DFT results

the reaction CO₂* → CO* + O* on Mo(110) precovered with 7.1 CO per nm² (1.12 nm² cell) was studied in harmonic transition-state theory on optB88-vdW//rev-vdW-DF2 (remark: the same calculation in rev-vdW-DF2 missed its lab check on clean surfaces' barriers; any barrier to entering the layer is left out; no saddle, as the path falls straight to the products), where its log10 γ (reaction probability per gas-phase collision with the surface, no blocking by the layer, 300 °C) equals 0.0.
the reaction Ru(cymene)(tmm)* → Ru(CH2C(CH)CH2)(cymene)* + H* on Ru(0001) precovered with 10.1 H per nm² (1.59 nm² cell, cymene: p-cymene, tmm: trimethylenemethane) was studied in harmonic transition-state theory on rev-vdW-DF2 (remark: this method missed its lab check on clean surfaces' barriers; the search may have missed a lower arrangement of the layer; any barrier to entering the layer is left out; may be too fast, as any rise to the separated fragments isn't counted), where its log10 γ (reaction probability per gas-phase collision with the surface, no blocking by the layer, 300 °C) equals 0.0.